{"compound": "tetragonal BaHfN2", "space_group": "P4/nmm", "system": "hafnium on the barium site (Hf_Ba)", "method": "HSE06", "remark": "further charges may be stable", "(2+/+) level relative to the valence band maximum [eV]": 1.93, "(2+/+) level's depth below the conduction band minimum [eV]": 0.36}
{"compound": "RbTmP4O12", "space_group": "P21/c", "system": "O vacancy, site 4e at 0.16 0.71 0.1", "method": "HSE06", "remark": "4f levels left out", "(2+/+) level relative to the valence band maximum [eV]": 1.85, "(2+/+) level's depth below the conduction band minimum [eV]": 5.73, "(+/0) level relative to the valence band maximum [eV]": 1.99, "(+/0) level's depth below the conduction band minimum [eV]": 5.59, "(0/-) level relative to the valence band maximum [eV]": 6.52, "(0/-) level's depth below the conduction band minimum [eV]": 1.06}